First-principles data

1. cubic Y2O3 [Ia-3], palladium in an interstitial position: r2SCAN meta-GGA QTAIM charge of the Pd atom with the defect in the +4 charge state 1.22 e, QTAIM charge of the Pd atom with the defect in the +3 charge state 0.95 e, QTAIM charge of the Pd atom with the defect in the +1 charge state 0.35 e, QTAIM charge of the Pd atom with the defect in the 0 charge state -0.14 e, QTAIM charge of the Pd atom with the defect in the -2 charge state -1.03 e, QTAIM charge of the Pd atom with the defect in the -3 charge state -1.06 e
2. HfO2 [Pca21], Pd on Hf's site: r2SCAN meta-GGA QTAIM charge of the Pd atom with the defect in the +2 charge state 1.47 e, QTAIM charge of the Pd atom with the defect in the +1 charge state 1.55 e, QTAIM charge of the Pd atom with the defect in the 0 charge state 1.50 e, QTAIM charge of the Pd atom with the defect in the -1 charge state 1.29 e, QTAIM charge of the Pd atom with the defect in the -3 charge state 0.61 e, QTAIM charge of the Pd atom with the defect in the -4 charge state 0.10 e
3. alpha-quartz SiO2 [P3221], Pd on Si's site: r2SCAN meta-GGA QTAIM charge of the Pd atom with the defect in the +2 charge state 1.65 e, QTAIM charge of the Pd atom with the defect in the 0 charge state 1.49 e, QTAIM charge of the Pd atom with the defect in the -1 charge state 1.32 e, QTAIM charge of the Pd atom with the defect in the -3 charge state 0.53 e, QTAIM charge of the Pd atom with the defect in the -4 charge state 0.00 e
4. α-PdCl2(110), top Pd atom (originally bonded to 4 Cl) carrying 2 CO, 1.55 nm² cell: r2SCAN+rVV10 (remark: a state may be metastable) Bader charge of the Pd atom 0.78 e, combined Bader charge of the ligands 0.18 e, outward shift of the Pd atom 1.40 Å, shortest palladium–surface bond length 2.35 Å, number of remaining Pd–surface bonds 2
5. α-Si3N4 [P31c], palladium in an interstitial position: r2SCAN meta-GGA (remark: this charge state isn't settled) QTAIM charge of the Pd atom with the defect in the +2 charge state 0.77 e
6. rutile TiO2 [P4_2/mnm], palladium-for-titanium substitution: r2SCAN meta-GGA QTAIM charge of the Pd atom with the defect in the 0 charge state 1.60 e, QTAIM charge of the Pd atom with the defect in the -1 charge state 1.41 e, QTAIM charge of the Pd atom with the defect in the -2 charge state 1.20 e, QTAIM charge of the Pd atom with the defect in the -3 charge state 1.05 e, QTAIM charge of the Pd atom with the defect in the -4 charge state 0.86 e
7. B-Ta2O5 [C2/c], palladium in an interstitial position: r2SCAN meta-GGA QTAIM charge of the Pd atom with the defect in the +4 charge state 1.50 e, QTAIM charge of the Pd atom with the defect in the +3 charge state 1.26 e, QTAIM charge of the Pd atom with the defect in the +1 charge state 0.67 e, QTAIM charge of the Pd atom with the defect in the 0 charge state 0.27 e
8. zinc-blende InP [F-43m], Pd on In's site: r2SCAN+rVV10 QTAIM charge of the Pd atom with the defect in the 0 charge state -0.01 e, QTAIM charge of the Pd atom with the defect in the -2 charge state -0.10 e